At the ωB97M-V/SMD//B3LYP-D4 level, the intermediate in the aqueous oxidation of the Si-Si bond of SiH(OSiH3)2-SiH3 (a cluster model of silicon's native oxide) by peracetic acid with HF (3 further explicit waters, etchant at 1 mol/L, its parts already together, multistep oxidation; at this point: adduct) shows a Wiberg bond order (WBO) of the silicon–silicon bond to the leaving group of 0.92, an IAO net charge q(Si) of the central atom of 1.19 e and an intrinsic atomic orbital (IAO) charge of the departing silicon of 0.31 e.

At the ωB97M-V/SMD//B3LYP-D4 level, the first transition state for oxidising the Si-Si bond of the cluster SiH(SiH3)2-SiH3 (modelling silicon) with HO2⁻ in water (4 further explicit waters, etchant at 1 mol/L, multistep oxidation; at this point: Si-O forms) shows a Wiberg bond order (WBO) of the silicon–silicon bond to the leaving group of 0.99, an IAO net charge q(Si) of the central atom of 0.02 e and an intrinsic atomic orbital (IAO) charge of the departing silicon of 0.45 e.

At the ωB97M-V/SMD//B3LYP-D4 level, the intermediate in the aqueous oxidation of the Si-Si bond of SiH(OH)-Si on an edge of a ten-atom cage cut from silicon and capped with H, as on a (100) face (a cluster model of silicon) by H2O2 with HF (3 further explicit waters, etchant at 1 mol/L, its parts already together, multistep oxidation; at this point: adduct) shows a Wiberg bond order (WBO) of the silicon–silicon bond to the leaving group of 0.94, an IAO net charge q(Si) of the central atom of 0.66 e and an intrinsic atomic orbital (IAO) charge of the departing silicon of 0.01 e.

According to ωB97M-V/SMD//B3LYP-D4, the transition state in the aqueous oxidation of the Si-Si bond of SiH(SiH3)(OH)-SiH3 (a cluster model of silicon) by H2O2 with HF (3 further explicit waters, etchant at 1 mol/L, its parts already together, one-step oxidation; at this point: 2 Si-O bonds form, Si-Si breaks, O-O breaks and 3 H transfers) has a Wiberg bond order (WBO) of the silicon–silicon bond to the leaving group of 0.72, an IAO net charge q(Si) of the central atom of 0.84 e, an intrinsic atomic orbital (IAO) charge of the departing silicon of 0.26 e and a Wiberg bond order of the Si–O bond being formed of 0.55.

According to ωB97M-V/SMD//B3LYP-D4, the first transition state in the aqueous oxidation of the Si-Si bond of SiH(NH2)2-SiH3 (a cluster model of silicon-rich nitride) by peracetic acid (3 further explicit waters, etchant at 1 mol/L, multistep oxidation; at this point: Si-O forms) has a Wiberg bond order (WBO) of the silicon–silicon bond to the leaving group of 0.95, an IAO net charge q(Si) of the central atom of 1.05 e, an intrinsic atomic orbital (IAO) charge of the departing silicon of 0.37 e and a Wiberg bond order of the Si–O bond being formed of 0.17.

According to ωB97M-V/SMD//B3LYP-D4, the second transition state in the aqueous cleavage of the Si-Si bond of SiH(OSiH3)(SiH3)-SiH3 (a cluster model of silicon's native oxide) by water (helped by NH3) (3 further explicit waters, etchant at 1 mol/L, associative path; at this point: Si-Si breaks) has a Wiberg bond order (WBO) of the silicon–silicon bond to the leaving group of 0.38, an IAO net charge q(Si) of the central atom of 1.08 e and an intrinsic atomic orbital (IAO) charge of the departing silicon of -0.15 e.

According to ωB97M-V/SMD//B3LYP-D4, the first transition state in the aqueous oxidation of the Si-Si bond of Si(OH)3-SiH(SiH3)2 (a cluster model of silicon) by peracetic acid (3 further explicit waters, etchant at 1 mol/L, multistep oxidation; at this point: Si-O forms and H transfer) has a Wiberg bond order (WBO) of the silicon–silicon bond to the leaving group of 0.87, an IAO net charge q(Si) of the central atom of 1.53 e, an intrinsic atomic orbital (IAO) charge of the departing silicon of -0.06 e and a Wiberg bond order of the Si–O bond being formed of 0.26.

According to ωB97M-V/SMD//B3LYP-D4, the initial TS of Si–Si bond oxidation in SiH(SiH3)2–SiH3 (silicon cluster model) by H2O2 in aqueous solution (2 further explicit waters, etchant at 1 mol/L, multistep oxidation; at this point: Si-O forms) has a Wiberg bond order (WBO) of the silicon–silicon bond to the leaving group of 0.97, an IAO net charge q(Si) of the central atom of 0.00 e and an intrinsic atomic orbital (IAO) charge of the departing silicon of 0.47 e.

According to ωB97M-V/SMD//B3LYP-D4, the second transition state in the aqueous cleavage of the Si-Si bond of Si(OH)2-Si on an edge of a ten-atom cage cut from silicon and capped with H, as on a (100) face (a cluster model of silicon) by water (helped by NH3) (3 further explicit waters, etchant at 1 mol/L, associative path; at this point: Si-Si breaks) has a Wiberg bond order (WBO) of the silicon–silicon bond to the leaving group of 0.56, an IAO net charge q(Si) of the central atom of 1.34 e and an intrinsic atomic orbital (IAO) charge of the departing silicon of -0.23 e.

At the ωB97M-V/SMD//B3LYP-D4 level, the second intermediate in the aqueous cleavage of the Si-Si bond of SiH(NH2)2-SiH3 (a cluster model of silicon-rich nitride) by HF (3 further explicit waters, etchant at 1 mol/L, associative path; at this point: adduct) shows a Wiberg bond order (WBO) of the silicon–silicon bond to the leaving group of 0.95, an IAO net charge q(Si) of the central atom of 1.16 e, an intrinsic atomic orbital (IAO) charge of the departing silicon of 0.34 e and a Wiberg bond index of the newly formed Si–F bond of 0.46.

According to ωB97M-V/SMD//B3LYP-D4, the second transition state in the aqueous oxidation of the Si-Si bond of Si(OH)3-Si(SiH3)(GeH3)2 (a cluster model of SiGe) by HO2⁻ (3 further explicit waters, etchant at 1 mol/L, multistep oxidation; at this point: Si-O forms, Si-Si breaks, O-O breaks and H transfer) has a Wiberg bond order (WBO) of the silicon–silicon bond to the leaving group of 0.58, an IAO net charge q(Si) of the central atom of 1.66 e and an intrinsic atomic orbital (IAO) charge of the departing silicon of -0.13 e.

At the ωB97M-V/SMD//B3LYP-D4 level, the first intermediate in the aqueous cleavage of the Si-Si bond of SiF3-SiF3 (a cluster model of silicon) by F⁻ (3 further explicit waters, etchant at 1 mol/L, associative path; at this point: adduct) shows a Wiberg bond order (WBO) of the silicon–silicon bond to the leaving group of 0.80, an IAO net charge q(Si) of the central atom of 1.63 e, an intrinsic atomic orbital (IAO) charge of the departing silicon of 1.55 e and a Wiberg bond index of the newly formed Si–O bond of 0.70.